TASK gives an O vacancy with Mg in place of Hf beside it near the interface of amorphous HfO2 on amorphous In2O3 (0.6 Å into the amorphous In2O3 from interface 1) (remark: one site in one model; a metastable level in HSE06; the glass itself may hold the carrier; a nearby site is lower; a lower state of another sort isn't counted; the same calculation in HSE06 missed its lab check) a thermodynamic charge-state transition energy (+1/0) measured from the valence band top of amorphous In2O3 of 0.68 eV.